DFT results

1. reaction Ru(acac)2(CO)2* → Ru(acac)2(CO)* + CO* on Ru(0001) precovered with 7.5 H per nm², 1.59 nm² cell, acac: acetylacetonate: harmonic transition-state theory on RPBE//rev-vdW-DF2 (remark: may be too fast, as any rise to the separated fragments isn't counted; the reactant is unbound in this method, so this means little) 200 °C forward rate constant, log10(k/s⁻¹) 10.0, 300 °C forward rate constant, log10(k/s⁻¹) 10.5, 400 °C forward rate constant, log10(k/s⁻¹) 10.9